Computed values

formula	case	theory	remark	solute-induced increase in specific grain boundary resistance [fΩ m²]	area-specific resistance [fΩ m²]	R̄ [%]	ballistic Landauer conductance per unit area [×10¹⁵ S/m²]
bcc W Σ3 (112)[1-10] coherent twin boundary with H at the boundary	interstitial, 1.36 solute atoms per nm²	r²SCAN + Landauer transport	this method missed its lab check on pure metals' clean boundaries; may not be converged	-0.011	0.984	45.2	0.4591